Computed values

| Crystal | Symmetry | System | Method | Near-Fermi-level density of states (DOS, window half-width ≈ 0.4 eV) [states/eV per atom] |
|---|---|---|---|---|
| B2 iron monosilicide | - | germanium substituting for silicon, sublattice concentration 1/16 | hybrid DFT (HSE06) | 0.065 |
| trigonal titanium disilicide | P3212, #153 | tin substituting for silicon, sublattice concentration 1/18 | DFT-PBEsol | 0.422 |